Computed values

TaAs2 (space group P-1); PET-OMAD-S (machine-learned potential); volume per atom: 17.7 A^3/atom